Calculated properties

Pm-3m YAg(110) on top of I4/mmm Sr2ZnN2(001) by r²SCAN+rVV10 with HSE06 band edges (remark: this method failed a lab check: a barrier's change between two metals on one substrate) => electron barrier 0.07 eV, hole barrier 1.55 eV